When Mn3Fe3Ge2 (space group P-6m2, #187) is calculated with DFT (r2SCAN), the theoretical density is 7.62 g/cm^3, the energy relative to the most stable decomposition products is 96 meV per atom, the cohesive energy per atom is 3.96 eV/atom and the total DOS at the Fermi energy is 0.57 per eV per atom. When La2Y3Pt4 (space group P21/c) is calculated with DFT (r2SCAN), the magnetic moment is 0.0 μ_B/atom. We ran DFT (PBEsol) on the (201) surface of Ti3B2 (space group P4/mbm) and found that its work function φ is 4.1 eV. When LaPdI (space group P-3m1, #164) is calculated with hybrid DFT (HSE06), the average volume per atom is 35 Å3/atom. When the (0001) shandite-type Pd3Tl2S2 surface is calculated with RPBE, the work function φ is 4.3 eV. We ran r²SCAN+rVV10 on CdIn2Se4 (cadmium indium selenide) (space group I-42m, #121) and found that its theoretical bandgap is 1.2 eV. Experimentally, CdIn2Se4 (phase not stated) has a band gap of 1.55 eV (298 K). We ran DD-RSH-CAM with spin-orbit coupling on PtGeS (space group Pca21) and found that its theoretical bandgap is 1.2 eV. When Ag2HgSnTe3S (space group Cm, #8) is calculated with hybrid DFT (HSE06), the theoretical bandgap is 0.4 eV. We ran r²SCAN+rVV10 on the V(Hg)⁰ defect in Mg2HgTe3 (space group P3m1, #156) (at the Hg-rich extreme) and found that its formation energy E_f is 1.8 eV. When CaLa8Hf15Ir16 (space group P-4m2) is calculated with DFT (r2SCAN), the theoretical density is 12.70 g/cm^3, the energy relative to the most stable decomposition products is 25 meV per atom, the cohesive energy per atom is 6.94 eV/atom and the total DOS at the Fermi energy is 0.81 per eV per atom. When the Cu(i) defect in CuIn2AsS2 (space group I-4m2, #119) is calculated with a hydrogen-like model (on r²SCAN's band mass) (remark: a hydrogen-like estimate), the defect donor level below the conduction band edge is 0.01 eV and the energy separation between the deepest defect level and the nearest band edge is 0.01 eV. We ran DFT (r2SCAN) on Ta7Mo5 (space group Cmmm, #65) and found that its magnetic moment is 0.0 μ_B/atom. When Fe2Co (space group Cmcm, #63) is calculated with DFT (r2SCAN), the magnetic moment is 2.5 μ_B/atom. When La4GeTe3 (space group Cmmm, #65) is calculated with r²SCAN+rVV10, the B_0 is 59 GPa. We ran vdW-DF-cx on ilmenite-type TlSbO3 (space group R-3) and found that its magnetic moment is 0.0 μ_B/atom. We ran learned potential, on a structure that it relaxed and DFT didn't on the (001) Mn2CoSn3 surface (space group Cmmm, #65) (slab: large) and found that its E_ads(O) from an ML potential on its own relaxed geometry without DFT relaxation is -0.41 eV. We ran DFT (r2SCAN) on Ge (germanium) (space group P43212, #96) and found that its E_form is 0.2 eV/atom. When orthorhombic lanthanum cuprate is calculated with DFT (r2SCAN), the theoretical density is 7.05 g/cm^3, the energy relative to the most stable decomposition products is 25 meV per atom and the cohesive energy per atom is 6.15 eV/atom. Experimentally, La2CuO4 (Cmce) has a density of 7.03 g/cm³ (single crystal, annealed in N2). We ran DFT (r2SCAN) on Bi8CuSi7O28 (space group P1) and found that its E_form is -2.0 eV/atom. We ran r²SCAN+rVV10 on the (102) paraelectric antimony sulfoiodide surface and found that its surface energy per unit area is 0.2 J/m^2. When YSbO4 (space group P-1, #2) is calculated with DFT (r2SCAN), the shear modulus μ is 67 GPa and the elastic modulus (E) is 177 GPa. We ran r²SCAN+rVV10 on alpha-scandium oxyhydroxide (space group Pnma, #62) and found that its theoretical density is 3.31 g/cm^3, its energy relative to the most stable decomposition products is -8 meV per atom and its cohesive energy per atom is 5.93 eV/atom. In experiments on ScO(OH) (orthorhombic, Cmcm), the density is 3020 kg/m³. When SbS (space group P21/c, #14) is calculated with r²SCAN+rVV10, the theoretical bandgap is 1.4 eV. We ran DFT (r2SCAN) on the (01-15) face of MoB3 (molybdenum triboride) (space group R-3m, #166) and found that its surface energy per unit area is 3.3 J/m^2. We ran r²SCAN+U on BaCo2(AsO4)2 (BCAO) (space group R-3, #148) (remark: the magnetic order is undecided) and found that its magnetic moment is 0.5 μ_B/atom. When alpha-copper(II) arsenate (space group P21/c, #14) is calculated with DFT (r2SCAN), the theoretical density is 5.24 g/cm^3, the energy relative to the most stable decomposition products is -18 meV per atom and the cohesive energy per atom is 4.17 eV/atom. In experiments on Cu3(AsO4)2 (P21/c), the density is 5.032 g/cm³ (synthetic monoclinic P21/c, X-ray density from cell). When GdRh3 (space group Pm-3m, #221) is calculated with DFT (r2SCAN), the B_0 is 172 GPa. We ran r²SCAN+rVV10 on Ag6HfF12 (space group R-3) and found that its average volume per atom is 15 Å3/atom. We ran DFT (r2SCAN) on the (310) surface of K2AgP (space group Cmcm) and found that its surface energy per unit area is 0.5 J/m^2. We ran DD-RSH-CAM with spin-orbit coupling on Ag2HgO2 (space group P43212, #96) and found that its theoretical bandgap is 1.7 eV. When the (103) BaPd2Sb2 surface (space group I4/mmm, #139) is calculated with DFT (r2SCAN), the surface energy per unit area is 0.5 J/m^2. We ran DFT (PBEsol) on the (10-10) Hf5Si3N surface (space group P63/mcm, #193) and found that its surface energy per unit area is 2.3 J/m^2.